Computed values

With RPBE at r2SCAN's lattice, we obtain for a defect pair of a Li dopant on a Ga site and a Fe dopant on a Ga site in wurtzite gallium nitride (defect charge -2, Cs point symmetry) a mean distance from Li to 4 N neighbours (for the defect's Li) of 2.002 Å.
With binary-encounter-Bethe (BEB) theory on G0W0 levels//ωB97X-D3(BJ), we obtain for gaseous C6H6 (name: benzene) (remark: this method missed its lab check) a peak total electron-impact ionization cross section of 14.2 Å².
Calculations on ZrO2, polar orthorhombic phase (Pca21) ((101) film, biaxial in-plane strain of -1%) with HSE06 on r2SCAN+rVV10 geometries (remark: not checked against measurements) yield a calculated band gap of 5.52 eV.
With r2SCAN on HSE06 geometries, we obtain for a defect pair of a Zr dopant on an Al site and a Si dopant on an Al site in w-aluminum nitride (charge +1, spin 1/2, about C1 symmetry, nucleus: N with 1 Si at 1.73 Å, 2 Al at 1.91 to 1.92 Å and 1 Zr at 2.16 Å, 2.16 Å from the atom with the most spin) a quadrupole coupling eQVzz/h of ¹⁴N of -1.07 MHz and a net spin on the atom (in its Voronoi cell) of 0.051 electrons.